| formula | space group | functional | result |
|---|---|---|---|
| Ni2K2Cs4O7 | P-1, #2 | r²SCAN+rVV10 | calculated band gap 0.30 eV |
| ilmenite-type manganese metastannate | - | r²SCAN+U | density 6.08 g/cm³; energy above competing phases 1 meV/atom |
| Hg2FeSc6 | P-62m, #189 | PBEsol | volume 20.7 Å³/atom |
| MnMgTe2 | P4/nmm, #129 | r2SCAN | density 4.84 g/cm³; energy above competing phases 75 meV/atom; cohesive energy 3.12 eV/atom |